Calculated properties

We ran r2SCAN on HSE06 geometries on an interstitial Ir atom in monoclinic hafnium(IV) oxide (charge 0, spin 1/2, about C1 symmetry, nucleus: O with 3 Hf at 2.05 to 2.18 Å and 1 Ir at 2.47 Å, 2.47 Å from the atom with the most spin) (remark: this charge is never the stable one; the sign means little, as η is near 1) and found that its quadrupole coupling eQVzz/h of ¹⁷O is 1.34 MHz.

When W on Hf's site next to interstitial H in HfZrO4 (space group Pc) (polar orthorhombic phase, Hf and Zr in alternate (001) planes, charge -1, spin 1, about C1 symmetry, nucleus: O with 2 Zr at 2.01 to 2.14 Å, 1 W at 2.05 Å and 1 H at 2.30 Å, 2.05 Å from the atom with the most spin) is calculated with hybrid DFT (HSE06) (remark: the sign means little, as η is near 1), the quadrupole coupling eQVzz/h of ¹⁷O is 2.45 MHz and the field-gradient asymmetry η is 0.90.